Within HSE06-D3(BJ)//r2SCAN+rVV10, the etch step CF3I(g) → CF3 (on 1 Al and 1 O) + I (on 2 Al) (CF3I breaking its C-I bond) on adsorbate-free (1-102) surface of alpha-phase Al2O3 (1.22 nm² cell) (remark: not checked against measurements) is found to have an activation barrier relative to the adsorbed reactants of 2.04 eV, an energy of the transition state with respect to the infinitely separated reactants of 1.25 eV, an activation energy of the reverse reaction of 3.34 eV and an overall forward barrier (maximum energy rise between any two states in reaction order) of 2.04 eV.
The etch step (*Si)2(*SiH)SiH + OH(g) → (*Si)2(*SiH)Si• + H2O(g) (OH• taking H) on dimerized Si(100)-(2×1) with one terminal Si-H bond per dimer atom (1.18 nm² cell) was studied in r2SCAN+rVV10 (remark: this method missed its lab check on barriers; no saddle was found; semilocal DFT tends to lower or remove radicals' barriers), where its activation energy Ea referenced to the path's starting point equals 0.00 eV and its ΔE_overall (maximum of later-state minus earlier-state energy, incl. desorption) equals 0.26 eV.
Within RPBE//r2SCAN+rVV10, the reaction O-H* + O-SnCl3* → (O)2SnCl2* + HCl (later ligand exchange; following O-H* + SnCl4 → O-SnCl3* + HCl; the grafted Sn is bonded to one O and one OH of the surface) on hydroxylated rutile SnO2(110) with 4.7 terminal and 4.7 bridging OH groups per nm² (1.29 nm² cell) (remark: r2SCAN+rVV10 missed its lab check on barriers; sensitive to the slab's thickness) is found to have an energy barrier of 0.95 eV, a reverse barrier height with respect to the products in their adsorbed state of 0.21 eV and a ΔE‡_overall, largest rise from any state to a subsequent one, desorption step included of 0.95 eV.
Within HSE06-D3(BJ)//r2SCAN+rVV10, the etch step (*Ge)3GeH + N2O(g) → (*Ge)2GeH-O-*Ge + N2(g) (N2O inserting O into the Ge-Ge back bond) on Ge(111), with one H on each top Ge atom (1.25 nm² cell) (remark: r2SCAN+rVV10 missed its lab check on barriers; a lower path may exist) is found to have an activation barrier relative to the adsorbed reactants of 2.48 eV, an energy of the transition state with respect to the infinitely separated reactants of 2.32 eV, an energy barrier for the back reaction from the adsorbed product complex of 4.55 eV and a ΔE_overall (maximum of later-state minus earlier-state energy, incl. desorption) of 2.48 eV.